[DFT (LDA)] AuInSnTe4 in I-4: calculated E_g^dir = 0.169 eV